{"formula": "NO3Br", "sg": "P21/m", "xc": "r²SCAN+D4", "net magnetization [μB/atom]": 0.00}
{"formula": "LiLaMg2", "sg": "#123", "xc": "PBEsol", "net magnetization [μB/atom]": 0.00}
{"formula": "Ca4GeS5", "sg": "#11", "xc": "r²SCAN+rVV10", "net magnetization [μB/atom]": 0.00}
{"formula": "Ti2Mo", "sg": "#139", "xc": "r2SCAN", "net magnetization [μB/atom]": 0.29}
{"formula": "Li2Ge2O5", "sg": "#31", "xc": "r2SCAN", "net magnetization [μB/atom]": 0.00}
{"formula": "SrBiI", "sg": "#129", "xc": "PBE", "net magnetization [μB/atom]": 0.00}
{"formula": "KCu2S2", "sg": "P-3m1", "xc": "rev-vdW-DF2", "net magnetization [μB/atom]": 0.00}
{"formula": "K2AgNbS4", "sg": "#70", "xc": "r²SCAN+rVV10", "net magnetization [μB/atom]": 0.00}
{"formula": "AgAuS", "sg": "#67", "xc": "r²SCAN+rVV10", "net magnetization [μB/atom]": 0.00}
{"formula": "CaCuSi", "sg": "#187", "xc": "r2SCAN", "net magnetization [μB/atom]": 0.00}
{"formula": "Al2PBr3", "sg": "#11", "xc": "r²SCAN+rVV10", "net magnetization [μB/atom]": 0.00}
{"formula": "TlPb2BiTe4", "sg": "C2/m", "xc": "r²SCAN+rVV10", "net magnetization [μB/atom]": 0.00}
{"formula": "Ga2SiO5", "sg": "#2", "xc": "r2SCAN", "net magnetization [μB/atom]": 0.00}
{"formula": "Zn(NH3)CN2", "sg": "P212121", "xc": "r²SCAN+rVV10", "net magnetization [μB/atom]": 0.00}
{"formula": "Nb2SnSb3", "sg": "#8", "xc": "r²SCAN+rVV10", "net magnetization [μB/atom]": 0.00}
{"formula": "Dy4MgO4Cl6", "sg": "#166", "xc": "r²SCAN+rVV10", "remark": "4f moments left out", "net magnetization [μB/atom]": 0.00}
{"formula": "NbTe", "sg": "#225", "xc": "PBEsol", "remark": "the magnetic order is undecided", "net magnetization [μB/atom]": 0.00}
{"formula": "SrLaNbO4", "sg": "#107", "xc": "r²SCAN+rVV10", "net magnetization [μB/atom]": 0.00}
{"formula": "TiRhSn", "sg": "#216", "xc": "r²SCAN+rVV10", "net magnetization [μB/atom]": 0.33}
{"formula": "ordered Na0.5Li0.5B6C", "sg": "#6", "xc": "r2SCAN", "net magnetization [μB/atom]": 0.00}
{"formula": "Sc2Hf3Ti7N12", "sg": "P4/mmm", "xc": "r2SCAN", "net magnetization [μB/atom]": 0.00}
{"formula": "TcRu3Ge4", "sg": "#4", "xc": "r2SCAN", "net magnetization [μB/atom]": 0.00}
{"formula": "CeThSi4", "sg": "#191", "xc": "PBE", "net magnetization [μB/atom]": 0.00}
{"formula": "Sc2IrIn", "sg": "#123", "xc": "r2SCAN", "net magnetization [μB/atom]": 0.00}
{"formula": "cubic KCaF3", "xc": "r²SCAN+rVV10", "net magnetization [μB/atom]": 0.00}
{"formula": "NaBO2", "sg": "#122", "xc": "HSE06", "net magnetization [μB/atom]": 0.00}
{"formula": "Y3Ag5", "sg": "P-62m", "xc": "LDA", "net magnetization [μB/atom]": 0.00}
{"formula": "TaOs", "sg": "#65", "xc": "r2SCAN", "net magnetization [μB/atom]": 0.00}
{"formula": "Hf3Ni3Sb4", "sg": "#220", "xc": "r²SCAN+rVV10", "net magnetization [μB/atom]": 0.00}
{"formula": "SbSI", "sg": "#12", "xc": "r²SCAN+D4", "net magnetization [μB/atom]": 0.00}
{"formula": "γ′-GaSe", "sg": "R-3m", "xc": "optB88-vdW", "net magnetization [μB/atom]": 0.00}
{"formula": "RuAsO4", "sg": "#65", "xc": "r2SCAN", "net magnetization [μB/atom]": 0.00}